At the ωB97X-D3(BJ) level, gaseous SeF5⁻ (singlet, anion of: selenium pentafluoride) shows a ZPE correction of 0.295 eV, an ω_min (harmonic) of 200 cm⁻¹ and a highest normal-mode frequency (harmonic) of 696 cm⁻¹. According to ωB97X-D3(BJ), gaseous ZrMe(OMe) (name: methoxo(methyl)zirconium) (remark: a ground state's spin is unsure) has a ZPE correction of 2.029 eV. According to ωB97X-D3(BJ), gaseous RuH2F2⁺ (quartet, rearranged, cation of: difluorodihydridoruthenium) has a ZPE correction of 0.544 eV, an ω_min (harmonic) of 116 cm⁻¹ and a highest normal-mode frequency (harmonic) of 3876 cm⁻¹. At the ωB97X-D3(BJ) level, gaseous Mn(MeCp)(CO)3⁻ (doublet, anion of: tricarbonyl(methylcyclopentadienyl)manganese) (remark: a structure keeps a stray imaginary mode; the ion is at best metastable) shows a ZPE correction of 3.746 eV. At the ωB97X-D3(BJ) level, gaseous TiCl2(NH2)2 (name: diamidodichlorotitanium) shows a ZPE correction of 1.440 eV. At the ωB97X-D3(BJ) level, gaseous ZrCl4(OMe2) (name: tetrachloro(dimethyl ether)zirconium) shows a ZPE correction of 2.397 eV. According to ωB97X-D3(BJ), gaseous NbOF3 (name: trifluorooxoniobium) has a ZPE correction of 0.269 eV, an ω_min (harmonic) of 172 cm⁻¹ and a highest normal-mode frequency (harmonic) of 1093 cm⁻¹. At the ωB97X-D3(BJ) level, gaseous Ni(EtCp)⁻ (triplet, anion of: (ethylcyclopentadienyl)nickel) (remark: a ground state's spin is unsure) shows a ZPE correction of 3.758 eV.